the gas-phase reaction WO2Me2 → WO2Me + Me by PBE0-D3(BJ) → reactant W-C distance to the leaving group 2.099 Å, total Mayer-Wiberg bond order to the leaving ligand 0.86, relaxed bond force constant k$_{relaxed}$ for the bond that dissociates 254 N/m, total Bader charge of the departing ligand in the reactant complex -0.38 e, ΔE$_{elec}$ for dissociation into unrelaxed fragments 389 kJ mol⁻¹
the gas-phase reaction WEtCl5 → WCl5 + Et by PBE0-D3(BJ) → reactant W-C distance to the leaving group 2.138 Å, total Mayer-Wiberg bond order to the leaving ligand 0.85, relaxed bond force constant k$_{relaxed}$ for the bond that dissociates 154 N/m, total Bader charge of the departing ligand in the reactant complex -0.16 e, ΔE$_{elec}$ for dissociation into unrelaxed fragments 229 kJ mol⁻¹
gas-phase reaction W(NtBu)2Et2 → W(NtBu)2Et + Et by PBE0-D3(BJ) → reactant W-C distance to the leaving group 2.124 Å, total Mayer-Wiberg bond order to the leaving ligand 0.81, relaxed bond force constant k$_{relaxed}$ for the bond that dissociates 225 N/m, total Bader charge of the departing ligand in the reactant complex -0.41 e, ΔE$_{elec}$ for dissociation into unrelaxed fragments 357 kJ mol⁻¹
the gas-phase reaction W(C2H4)(CO)5 → W(C2H4)(CO)4 + CO by PBE0-D3(BJ) → reactant W-C distance to the leaving group 2.042 Å, total Mayer-Wiberg bond order to the leaving ligand 0.81, relaxed bond force constant k$_{relaxed}$ for the bond that dissociates 251 N/m, total Bader charge of the departing ligand in the reactant complex -0.27 e, ΔE$_{elec}$ for dissociation into unrelaxed fragments 219 kJ mol⁻¹
the gas-phase reaction W(C6H6)(CO)3 → W(C6H6)(CO)2 + CO by PBE0-D3(BJ) → reactant W-C distance to the leaving group 1.972 Å, total Mayer-Wiberg bond order to the leaving ligand 1.11, relaxed bond force constant k$_{relaxed}$ for the bond that dissociates 326 N/m, total Bader charge of the departing ligand in the reactant complex -0.38 e, ΔE$_{elec}$ for dissociation into unrelaxed fragments 297 kJ mol⁻¹
the gas-phase reaction W(CO)4 → W(CO)3 + CO by PBE0-D3(BJ) → reactant W-C distance to the leaving group 2.030 Å, total Mayer-Wiberg bond order to the leaving ligand 0.89, relaxed bond force constant k$_{relaxed}$ for the bond that dissociates 239 N/m, total Bader charge of the departing ligand in the reactant complex -0.31 e, ΔE$_{elec}$ for dissociation into unrelaxed fragments 226 kJ mol⁻¹
gas-phase reaction W(tBu)Cl5 → WCl5 + tBu by PBE0-D3(BJ) → reactant W-C distance to the leaving group 2.220 Å, total Mayer-Wiberg bond order to the leaving ligand 0.76, relaxed bond force constant k$_{relaxed}$ for the bond that dissociates 135 N/m, total Bader charge of the departing ligand in the reactant complex -0.08 e, ΔE$_{elec}$ for dissociation into unrelaxed fragments 212 kJ mol⁻¹
gas-phase reaction W(nPr)Cl5 → WCl5 + nPr by PBE0-D3(BJ) → reactant W-C distance to the leaving group 2.174 Å, total Mayer-Wiberg bond order to the leaving ligand 0.79, relaxed bond force constant k$_{relaxed}$ for the bond that dissociates 166 N/m, total Bader charge of the departing ligand in the reactant complex -0.02 e, ΔE$_{elec}$ for dissociation into unrelaxed fragments 235 kJ mol⁻¹